## *H₂O₂ → *OOH + *H over Mo(110)
r²SCAN+rVV10//rev-vdW-DF2 results
remark: the same calculation in rev-vdW-DF2 missed its lab check; only an estimate, as no saddle converged; a reactant or product has no intact minimum
Ea,app (from the gas-phase reactant): -0.89 eV